| formula | symmetry | case | method | remark | calculated energy gap [eV] |
|---|---|---|---|---|---|
| Al3Ba2GaO8 | P3, no. 143 | - | HSE | - | 5.41 |
| CaSe6Sn4 | - | thin film exposing the (100) face, about 9 Å thick (on the ordered crystal's own axes) | rev-vdW-DF2 | - | 0.00 |
| In2Mg7 | P-31m, no. 162 | (11-20) surface, 11.0 Å film | HSE | - | 0.00 |
| N2TeZr2 | P63/mmc, no. 194 | - | HISS | - | 0.00 |
| BrCl5Cs2Ge | I4mm, no. 107 | - | HSE | - | 3.24 |
| Na3TaS4 | I-42m | - | HISS | - | 4.21 |
| Hg5S2Te3 | I-4m2, no. 119 | (100) surface, 8.9 Å film | HSE | doubtful: the cells may differ in a second way, such as a distortion that only some of them made, so their differences needn't come from the stated change | 1.08 |
| GeO16Si3Sr8 | P1, no. 1 | - | AM05 | - | 4.31 |